First-principles data

## Y3Pd3CdPb2 [Amm2]
vdW-DF-C09 results
density of states within about 0.2 eV of the Fermi level: 0.616 states/eV per atom

## Mg2CdGeS4 [Cm], +3% equibiaxial strain in (001)
r2SCAN+rVV10 results
computed band gap: 0.5 eV